Calculated properties

At the ωB97M-V/SMD//B3LYP-D4 level, Si-N bond scission by aqueous H2SO4 in Si(NH2)3-NHSiH3 (a model cluster for Si3N4) (extra explicit H2O: 3, etchant: 1 mol/L, preassociated, mechanism: associative) (remark: this method missed its lab check) shows an electronic energy of the sixth intermediate relative to the separated reactants (adduct) of -184.9 kJ/mol, an electronic energy of the seventh transition state relative to the separated reactants (Si-N breaks) of -158.2 kJ/mol and an E_el(product complex) − E_el(separated reactants) of -199.0 kJ mol⁻¹.
According to rev-vdW-DF2//r²SCAN+rVV10, the etch step *HfBr2 + HBr(g) → *HfBr2-Br + H (on 1 O) (HBr splitting its H-Br bond; once the site has reacted with 2 HBr) on clean (001)-oriented slab of monoclinic HfO2 (simulation cell with a 1.06 nm² cross-section parallel to the surface) (remark: not checked against measurements; the surface is metastable, as it has a lower form) has a reaction barrier with respect to the adsorbed reactant of 0.06 eV, a transition-state energy relative to the separated reactants of -0.20 eV and an overall activation barrier (maximum energy increase from any state to a subsequent one) of 0.06 eV.
At the HSE06-D3(BJ)//r²SCAN+rVV10 level, the reaction SiHCl3(g) → SiCl3* + H* (dissociative adsorption) at two bonded surface atoms (bare Si and bare Si) on otherwise H-covered Si(110) (1.25 nm² cell) (remark: r2SCAN+rVV10 missed its lab check on barriers) shows an activation energy with respect to the adsorbed reactant of 0.57 eV, a transition-state energy relative to the separated reactants of 0.01 eV, an energy barrier of the reverse step of 2.44 eV and an effective energy barrier (largest climb from any state to any later state on the path) of 0.57 eV.
At the rev-vdW-DF2 level, the reaction Ir(MeCp)(chd)* → Ir(cyclo[C(CH2)CHCHCHCH])(chd)* + H* on Ir(111) precovered with 3.7 NH per nm² (1.61 nm² cell, chd: 1,3-cyclohexadiene) (remark: the search may have missed a lower arrangement of the layer) shows a C-H separation at the saddle point for the dissociating bond of 1.46 Å, a ν_imag of the transition state (magnitude, slab frozen) of 911 cm⁻¹, a total net Bader charge of the adsorbed species in the TS geometry of 0.07 e and a ZPE correction to E_a,fwd of -0.14 eV.
At the r²SCAN-D4//ωB97X-D3(BJ) level, the gas-phase dissociative electron attachment e⁻ + Ag(dmae) → Ag + dmae⁻ (dmae: 2-dimethylaminoethoxo) (remark: not checked against measurements) shows a thermodynamic threshold (T = 0 K) of 0.40 eV.
According to optB88-vdW//r²SCAN+rVV10, the reaction [C5H6O2]H* + Hf(NEtMe)4 → [C5H6O2]Hf(NEtMe)3* + HNEtMe (Hf(NEtMe)4 = tetrakis(ethylmethylamido)hafnium) at a full inhibitor layer of acetylacetone (enol) (bound by Hacac → C5H7O2* + ½ H2; 2.5 per nm²) on bare Ru(0001) slab (cell footprint 1.57 nm²) (remark: not checked against measurements; the top may be a constrained point on the way into the layer) has a transition-state energy relative to the separated reactants of -0.71 eV and an energy barrier with respect to the adsorbed state of 0.71 eV.
According to TASK on r²SCAN geometries, 3C-SiC (F-43m) with N on 0.926% of the C sites (4.5×10²⁰ cm⁻³) (periodic array of neutral dopants, at the undoped r2SCAN lattice, no spin-orbit coupling) (remark: not checked against measurements) has an energy shift on doping of the lowest component of the split conduction band minimum of -0.078 eV, a spectral weight carried by the lowest level arising from the conduction-band-edge splitting of 33 %, a change in energy on doping of the second-lowest level arising from the conduction band edge splitting of -0.015 eV and a spectral weight of the second-lowest sublevel of the split CBM of 67 %.
At the r²SCAN+rVV10 level, one HCl molecule in phosphorus-doped oxide (PSG) with 1 P per 8 Si (Si32P4O74 cell) (most stable site in a single supercell, center 3.03 Å from the nearest unperturbed host atom, shortest guest–host distance d(H–O) = 1.78 Å, static) (remark: the glass is a bond-switching model; for the intact gas, which may also react with the glass) shows a net AIM charge on the molecule of -0.01 e, a separation of the bonded atoms in the molecule of 1.307 Å, a displacement of the most displaced atom of the amorphous host of 0.08 Å and a ΔE_strain of the amorphous host of 0.06 eV.
According to r²SCAN+rVV10, an O atom (bonded to S) of intact adsorbed MeSO3H on clean TiN(100) slab (adsorbed at a surface density of 0.86 × 10¹⁴ per cm²) (remark: at best metastable, as a reacted form is lower) has an internuclear distance of the oxygen-sulfur bond of 1.43 Å and a z coordinate relative to the highest non-hydrogen atom of the slab without adsorbate of 4.3 Å.
At the HSE06 level, an O vacancy near the interface of SiO2 on Si3N4 (0.4 Å into the amorphous SiO2 from interface 1, at a site bonded to 2 Si) (remark: one site in one model; not converged with the cell's size; this method missed its lab check) shows an effective correlation energy U_eff at charge state +1 of -0.64 eV.
According to PBE0-D3(BJ)//ωB97X-D3(BJ), the gas-phase formation of MoCl4I and HCl from MoCl5 and HI by protonolysis (remark: the same calculation in ωB97M-V missed its lab check on transition metals' reaction enthalpies) has a 298 K reaction enthalpy of -14.8 kJ mol⁻¹.
At the ωB97M-V//r²SCAN+rVV10 level, the reaction Ru(tmm)(CO)3 → Ru(tmm)(CO)2* + CO (Ru(tmm)(CO)3 = tricarbonyl(trimethylenemethane)ruthenium) at a full inhibitor layer of 2,2,6,6-tetramethyl-3,5-heptanedione (enol) (bound by Hthd + NH2* → C11H19O2* + NH3; 1.7 per nm²), less one molecule per cell, on a-Si3N4 surface bearing 4.3 NH2 groups and 4.3 NH groups per nm² (cell footprint 1.16 nm²) (remark: not checked against measurements; its edge-sharing tetrahedra may be unusually reactive; one patch of a glass that a learned potential made; the reference layer relaxed to a lower form; the slab has a lower form) shows a transition-state energy relative to the separated reactants of 0.82 eV, an energy barrier with respect to the adsorbed state of 1.71 eV, an inhibitor-induced shift in transition-state energy (inhibited minus uninhibited surface, each at its best site) of -0.03 eV, a ΔE, separated reactants → adsorbed products of 0.13 eV and an overall reaction energy, separated reactants to separated products of 0.42 eV.
At the ωB97M-V/SMD//B3LYP-D4 with no outer waters level, the aqueous conversion of [TaO(H3SiO4)(OH)3(H2O)]⁻ (distorted octahedral, singlet, ligand bound by 1 O, protonated at O ×3) to [Ta(H3SiO4)(OH)5]⁻ (octahedral, singlet, ligand bound by 1 O, protonated at O ×3) (balanced by liquid water; ligand, in any protonation state: silicate) (remark: not checked against measurements) shows a standard Gibbs free energy change at 25 °C of -6.4 kJ mol⁻¹.
At the r2SCAN level, the C-N pair (CO–NO) in alpha-aluminum oxide (charge +3, atom: N with 1 C at 1.29 Å and 3 Al at 1.93 to 2.15 Å, part of the defect) shows a ground-state partial charge on nitrogen from Bader analysis of -1.79 e.
According to LDA, BaSnO3 perovskite (pseudomorphic (111) layer, equibiaxial strain +2%, crystal symmetry R-3c) (remark: not checked against measurements; functionals give different space groups) has a computed bandgap energy of 1.06 eV.
At the LAK on r²SCAN geometries level, SnO2 (P42/mnm) with a substitutional germanium concentration of 1.1×10²¹ cm⁻³ (4.17% of the tin positions) (periodic dopants in charge state q = 0, undoped lattice parameters from r2SCAN, w/o SOC) (remark: not checked against measurements) shows an rms electron–impurity matrix element times supercell volume at momentum transfer 0.65 Å⁻¹, 1.50 eV from the band edge of 4 eV Å³.
According to HSE06 ΔSCF, a C atom (bonded to 4 Si at 1.87 to 1.94 Å; 1.4 Å into the 4H-SiC from the interface at the Si face (0001) of 4H-SiC) in a stack of N-incorporated SiO2 on the polar surfaces of 4H-SiC (remark: atoms' shifts narrowly missed their lab check; one small model of the interface) has a C 1s binding energy shift relative to the average inside the 4H-SiC of 0.05 eV.
According to PBEsol ΔSCF on r²SCAN geometries, a beryllium–oxygen divacancy (VBe–VO) in bromellite (beryllium oxide) (charge 0, atom: Be with 3 O at 1.54 to 1.56 Å, 2.0 Å from the defect) (remark: such values missed their lab check, which had only other elements) has a Be 1s core-level shift relative to the perfect crystal of 0.90 eV.
According to rev-vdW-DF2, the reaction CH3N* → CH3* + N* on Si-terminated HfSi(210) (axes b < c < a) (remark: this method missed its lab check) has a transition-state energy relative to the adsorbed reactant of 1.67 eV.
At the r2SCAN level, interstitial H at the interfaces of Si3N4 on both polar surfaces of GaN (0.0 Å into the amorphous Si3N4 from interface 2, the N face, (000-1), of GaN against Si3N4, bonded to 1 N at charge +1, bonded to 1 N at charge -1, Fermi level at the VBM of GaN, against H2 molecules) (remark: one site in one model; the defect moves or rebonds away from this site; not checked against measurements) shows a formation energy, charge state +1 of -1.87 eV.
At the scalar-relativistic Hartree-Fock level, an isolated pair of neutral Be and Ar atoms (lowest electronic state found, relative to the separate atoms) (remark: not checked against measurements) shows a pair potential V(r) at r = 2.2 Å of 1.192 eV, a pair potential V(r) at r = 2.4 Å of 0.834 eV, a pair potential V(r) at r = 2.6 Å of 0.566 eV, a pair potential V(r) at r = 2.8 Å of 0.373 eV, a pair potential V(r) at r = 3 Å of 0.240 eV and a pair potential V(r) at r = 3.25 Å of 0.135 eV.
At the PBEsol + Landauer transport level, the interstitially C-doped (2 -3 5)/(-1 0 -1) asymmetric GB (104°) in the MnP-type phase of NiSi (number 18 of 147 candidate sites, most stable first, ranked by a machine-learned force field, solute areal density 0.79 nm⁻²) (remark: the same calculation in r2SCAN missed its lab check on pure metals' clean boundaries; may depend on the cell's size; may not be converged) shows a segregation-induced change in GB specific resistance of 0.1 fΩ m², an ASR (area-specific resistance) of 1.95 fΩ m², an average probability that an electron coming from the (2 -3 5) grain is reflected of 52.4 %, an average probability that an electron coming from the (-1 0 -1) grain is reflected of 56.0 % and an area-normalised Landauer conductance, G/A of 0.2779 ×10¹⁵ S/m².
According to r²SCAN+rVV10, polar orthorhombic (Pca21) ZrO2 with Al on 12.5% of the cation sites and Nb on 12.5% of the cation sites (0 GPa, Zr24Al4Nb4O64 quasirandom supercell, single configuration, single domain, 1-axis on the long axis, 3-axis on the polarization vector as defined from cubic fluorite) (remark: not checked against measurements) has an elastic modulus C44 of 70 GPa, an elastic modulus C55 of 47 GPa and an elastic modulus C66 of 85 GPa.
At the HSE06-D3//r²SCAN+rVV10 level, O2 adsorption on Ge(100)-2×1 with a single H on each atom of every dimer (adsorbed without dissociation, 0.78/nm²) (remark: not checked against measurements; at best metastable, as a reacted form is lower in r2SCAN+rVV10; a bond of the surface opens) shows an electronic adsorption energy ΔE_ads, exothermic negative of -0.90 eV.
At the HISS level, a Be-on-In substitution (BeIn) in bixbyite indium(III) oxide in #206 (on In bonded to 6 O at 2.19 Å on average, magnetization 2 μB per cell at charge +1 and 1 μB per cell at charge 0) (remark: the same atoms are lower as another defect; such barriers missed their lab check, and real ones can be far lower) shows a classical electron capture barrier at charge +1 from the configuration coordinate diagram of 0.14 eV and a non-radiative electron-capture barrier by Marcus theory, starting from charge state +1 of 0.16 eV.
At the HSE06 on r²SCAN geometries level, an O atom (bonded to 1 In, 1 Ga and 1 Zn at 1.82 to 2.14 Å) in underdense amorphous InGaZnO4 of density 5.53 g/cm³ (defect-free, melt-quenched sample 6) (remark: such values missed their lab check; a learned potential made the glass; the sign means little, as η is near 1) shows a ¹⁷O quadrupole coupling C_Q (eQV_zz/h) of 4.90 MHz.
According to r2SCAN, polar orthorhombic (Pca21) HfO2 with Al on 6.25% of the cation sites and V on 6.25% of the cation sites (0 GPa, Hf28Al2V2O64 quasirandom supercell, single configuration) (remark: not checked against measurements) has an average high-frequency dielectric constant ε_∞ of 4.81.
At the transition-state theory on rev-vdW-DF2 with r²SCAN+rVV10's prefactor level, a single Au adatom on uncoated AlN(10-10) (remark: the same calculation in r2SCAN+rVV10 missed its lab check on barriers) shows a per-path rate constant for hopping in the direction with the second-lowest barrier at 25 °C of 5.7 s⁻¹, a per-path rate constant for hopping in the direction with the second-lowest barrier at 100 °C of 1300 s⁻¹, a per-path rate constant for hopping in the direction with the second-lowest barrier at 250 °C of 680000 s⁻¹ and a per-path rate constant for hopping in the direction with the second-lowest barrier at 400 °C of 2.1e+07 s⁻¹.
At the B2GP-PLYP-D3(BJ)//ωB97X-D3(BJ) level, the gas-phase dissociative ionization e⁻ + HfBr(NMe2)2 → HfBr(NMe2)⁺ + NMe2 + 2 e⁻ (remark: not checked against measurements) shows a thermodynamic threshold (T = 0 K) of 10.40 eV.
At the rev-vdW-DF2//r²SCAN+rVV10 level, EtOH adsorbed on a free monolayer of MoS2 (adsorbed without dissociation, 0.72/nm²) (remark: not checked against measurements) shows an electronic adsorption energy ΔE_ads, exothermic negative of -0.28 eV.
According to HSE06, interstitial H near the a-HfO2/a-InGaZn4O7 interface (within amorphous HfO2, 2.7 Å off interface 1, attached to 1 O in charge state q = +1, to 1 Ga and 1 Zn in charge state q = -1) (remark: one site in one model; a metastable level; its depth differs with its charge; this method missed its lab check) has a 0/-1 trap level above the valence band edge of amorphous InGaZn4O7 of 1.26 eV, an E_C − E_t (0/-1, a-InGaZn4O7) of 1.21 eV, a 0/-1 trap level above the valence band edge of amorphous HfO2 of 1.05 eV and an E_C − E_t (0/-1, a-HfO2) of 4.51 eV.
At the PBE0-D3(BJ)/SMD//B3LYP-D4 with no outer waters level, the aqueous conversion of [Cd(C2H2N3)(H2O)5]⁺ (octahedral, singlet, ligand bound by 1 ring N) to [Cd(C2H2N3)(H2O)4]⁺ (trigonal bipyramidal, singlet, ligand bound by 1 ring N) (balanced by liquid water; ligand, in any protonation state: 1,2,4-triazole) (remark: not checked against measurements) shows a standard Gibbs free energy change at 25 °C of -0.2 kJ mol⁻¹.